Compound & Space group & Case & Functional & Remark & Mean phonon-defect scattering rate τ⁻¹ at 2 THz from the mass perturbation VM alone [ns⁻¹] & Mean phonon-defect scattering rate τ⁻¹ at 3 THz from the mass perturbation VM alone [ns⁻¹] & Mean phonon-defect scattering rate τ⁻¹ at 4 THz from the mass perturbation VM alone [ns⁻¹] & Mean phonon-defect scattering rate τ⁻¹ at 6 THz from the mass perturbation VM alone [ns⁻¹] & Mean phonon-defect scattering rate τ⁻¹ at 8 THz from the mass perturbation VM alone [ns⁻¹] & Mean phonon-defect scattering rate τ⁻¹ at 12 THz from the mass perturbation VM alone [ns⁻¹] \\
\hline
AlN (aluminium nitride) & - & boron substituting for nitrogen, charge +4, B relaxed off the site, like an interstitial beside a vacancy, no free-carrier scattering, 1e20 defects/cm³ & HSE06 (partly with r²SCAN force constants) + T-matrix and Boltzmann transport & the same calculation in r2SCAN missed its lab check on dopants that give free carriers & 0.0016 & 0.0077 & 0.024 & 0.13 & 0.62 & 0.40 \\
alpha-aluminium oxide & #167 & carbon substituting for oxygen, charge -1, 1 unpaired electron, no free-carrier scattering, 1e20 defects/cm³ & HSE06 (partly with r²SCAN force constants) + T-matrix and Boltzmann transport & the same calculation in r2SCAN missed its lab check on dopants that give free carriers; leaves out scattering by the defect's spin or reorientation & 0.0015 & 0.0075 & 0.023 & 0.12 & 0.26 & 5.7 \\